{"compound": "amorphous SiO2 with 4.1 OH per nm²", "system": "surface O atom (bonded to H and Si, and to Hf of the adsorbate; donating an H bond to O; 1.2 Å below the adsorbate-free surface's top heavy atom; one of 2 alike) beside intact adsorbed HfBr4, coverage 0.69 per nm²", "method": "r2SCAN+rVV10", "remark": "one small patch, and a learned potential made the glass; the surface is metastable, as it has a lower form", "bond length O-H [Å]": 0.98, "bond length O-Si [Å]": 1.67, "bond length O-Hf (to the adsorbate) [Å]": 2.32, "hydrogen-bond length from H to its acceptor (donated to O) [Å]": 1.99}